Calculated properties

We ran r2SCAN+rVV10 on BaSn2Te2 (P-3m1) and found that its atomic volume is 42 Å³ per atom. When Ba2Si (P-62m) is calculated with r2SCAN meta-GGA, the magnetic moment is 0.0 μB per atom. When intermetallic MgTiPt2(221) surface (Fm-3m, #225) is calculated with DFT (PBEsol), the surface energy σ is 1.5 J/m². We ran HSE06 hybrid DFT on Ga4O5 (gallium oxide) (C2/c, #15) and found that its atomic volume is 14 Å³ per atom. We ran HSE06+D3 on a neutral S vacancy in TlBi4In7S18 (Pm) (S-rich) and found that its defect formation energy is 1.0 eV. We ran r2SCAN+rVV10 on Cs2BiS2 (Pc) and found that its shear modulus is 6 GPa and its Young modulus is 17 GPa. We ran r2SCAN meta-GGA on SrSi4O9 (P-6c2, #188) and found that its shear modulus is 78 GPa and its Young modulus is 199 GPa. We ran r2SCAN+rVV10 on the (01-12) face of Sc3Zr5N8 (scandium zirconium nitride) (R-3m, #166) and found that its surface energy σ is 1.8 J/m². We ran r2SCAN+rVV10 on LiPd4GeSi (P4/mmm, #123) and found that its atomic volume is 14 Å³ per atom. We ran r2SCANh on La8Ti7TcSb8O48 (P312) (remark: the magnetic order is undecided) and found that its maximum local magnetic moment is 1.75 μ_B and its magnetization is 0.04 T. We ran r2SCAN meta-GGA on LaLu(BO3)2 (P2_1/m, #11) and found that its magnetic moment is 0.0 μB per atom. We ran r2SCAN meta-GGA on Sm2O2(CO3) (C2/c, #15) and found that its calculated density is 6.28 g/cm³ and its energy above the lowest-energy combination of other phases is -75 meV per atom. We ran r2SCAN meta-GGA on intermetallic Sc3Ag2Zn2(110) surface (Immm, #71) and found that its electron work function is 3.7 eV. When HgZn3O4 (I-4m2) is calculated with DD-r2SCANH with spin-orbit coupling, the Eg^dir − Eg (DD-r2SCANH) is 0.18 eV. When Ta6CN (P-31c, #163) is calculated with r2SCAN meta-GGA, the atomic volume is 15 Å³ per atom. When HfV2MoO10 (hafnium vanadium molybdenum oxide) (Pmn2_1, #31) is calculated with r2SCAN+rVV10, the calculated density is 3.82 g/cm³, the energy above the lowest-energy combination of other phases is 28 meV per atom and the cohesive energy per atom is 6.30 eV per atom. When GdCu8Mg3Si4PTe3Se12 (Pm, #6) is calculated with r2SCAN meta-GGA, the formation energy from the elements is -0.6 eV per atom. We ran r2SCAN+rVV10 on MgAl4As4Te (Pca2_1, #29) and found that its incompressibility is 66 GPa. We ran r2SCAN+rVV10 on Na3Ti8B18 (sodium titanium boride) (P-6m2, #187) and found that its calculated density is 3.70 g/cm³, its energy above the lowest-energy combination of other phases is 46 meV per atom, its cohesive energy per atom is 6.29 eV per atom and its total density of states (TDOS) at EF is 0.15 per eV per atom. We ran HSE06 hybrid DFT on NiGeO3 (R-3, #148) and found that its theoretical minimum direct energy gap is 4.85 eV and its theoretical band gap with SOC is 4.75 eV. We ran r2SCAN+rVV10 on Sc15N17 (scandium nitride) (P4/nmm, #129) and found that its calculated density is 4.05 g/cm³, its energy above the lowest-energy combination of other phases is 22 meV per atom and its cohesive energy per atom is 6.62 eV per atom. When RhTaVO6 (rhodium tantalum vanadium oxide) (P4_2nm, #102) is calculated with r2SCAN+U, the theoretical minimum direct energy gap is 0.85 eV. We ran r2SCAN+rVV10 on Ag2BeO4 (silver beryllium oxide) (P4/nmm, #129) and found that its magnetic moment is 0.0 μB per atom. We ran HSE06 hybrid DFT on WSi2N4 (R3m) and found that its theoretical minimum direct energy gap is 3.01 eV and its theoretical band gap with SOC is 2.58 eV. When RuTeSe (P213) is calculated with HSE06 hybrid DFT, the theoretical minimum direct energy gap is 1.33 eV. When Na2TaW5N8 (sodium tantalum tungsten nitride) (P6_3/mmc, #194) is calculated with r2SCAN meta-GGA, the calculated density is 12.43 g/cm³, the energy above the lowest-energy combination of other phases is 6 meV per atom, the cohesive energy per atom is 6.21 eV per atom and the total density of states (TDOS) at EF is 0.10 per eV per atom. When Ti9GeS16 (P-3m1) is calculated with r2SCAN meta-GGA, the formation energy from the elements is -1.5 eV per atom. When the (110) face of Ti2SnO6 (titanium tin oxide) (P4_2/mnm, #136) is calculated with r2SCAN meta-GGA, the surface energy σ is 0.8 J/m². When Tl2In3Re5O20 (thallium indium rhenium oxide) (C2/c, #15) is calculated with r2SCAN meta-GGA, the atomic volume is 18 Å³ per atom. When CaV2O5 (calcium vanadium oxide) (Pmmn, #59) is calculated with r2SCAN meta-GGA, the atomic volume is 12 Å³ per atom. When InAlN2 (indium aluminum nitride) (Cm, #8) is calculated with r2SCAN+rVV10, the incompressibility is 175 GPa. When BiHf7O16 (bismuth hafnium oxide) (P1, #1) is calculated with r2SCAN meta-GGA, the incompressibility is 193 GPa.